compound & system & functional & remark & ¹⁷O C_Q [MHz] \\
\hline
low-density a-InGaZnO$_4$ (ρ = 5.24 g/cm³) & O atom (bonded to 3 In at 2.06 to 2.13 Å), quenched structure 3, no defects & LAK on r2SCAN geometries & such values missed their lab check; a learned potential made the glass; the sign means little, as η is near 1 & -4.53 \\
amorphous indium gallium zinc oxide with an atomic ratio of In:Ga:Zn = 3:1:1 & O atom (bonded to 3 Ga; 3.03 Å from the defect) at an O vacancy (charge 0; the missing O was bonded to 2 In and 2 Zn; nearest metals In at 1.7 Å, Zn at 2.1 Å, In at 2.2 Å, Zn at 2.6 Å and Ga at 3.2 Å) & HSE06 on r2SCAN geometries & such values missed their lab check; a learned potential made the glass & 6.24 \\